Simulation summary

Q: What does r2SCAN meta-GGA give for CaNb2O4 in Pbcn?
A: The heat of formation is -2.91 eV/atom.

Task: estimate the r2SCAN meta-GGA result for Ba8Bi4ScGa3O24 in I4/mmm.
Answer: heat of formation -2.29 eV/atom

Q: What does r2SCAN meta-GGA give for Hf5NaSi7Te7Ti2 in Cc?
A: The heat of formation is -0.77 eV/atom.

Q: What does r2SCAN meta-GGA give for GaGe2Ni6Sb in P21/c?
A: The heat of formation is -0.27 eV/atom.

Q: What does r2SCAN+rVV10 give for ordered Rb0.5Li0.5ScO2 in P63/mmc?
A: The heat of formation is -3.12 eV/atom.

Q: What does r2SCAN meta-GGA give for GeO4Sr2 in I4/mmm?
A: The heat of formation is -2.67 eV/atom.

Q: What does r2SCAN meta-GGA give for the magnesium sulfide MgS in P63/mmc?
A: The heat of formation is -1.66 eV/atom.
In experiments on MgS (Fm-3m), the formation enthalpy is -347 kJ/mol, or -1.8 eV/atom (298 K).

Q: What does r2SCAN meta-GGA give for intermetallic Sc3PdAl2 in Fd-3m?
A: The heat of formation is -0.63 eV/atom.

Task: estimate the r2SCAN meta-GGA result for the titanium tungsten germanide Ti4WGe3 in I4/mcm.
Answer: heat of formation -0.62 eV/atom

Task: estimate the r2SCAN meta-GGA result for the barium titanium niobium oxide Ba4Ti2Nb4O13 in Fmm2.
Answer: heat of formation -3.01 eV/atom

Q: What does r2SCAN+rVV10 give for BiSc3Si3Zr in Cmcm?
A: The heat of formation is -0.81 eV/atom.

Q: What does r2SCAN meta-GGA give for KBa3BiZn2Ge3O14 in P21?
A: The heat of formation is -2.07 eV/atom.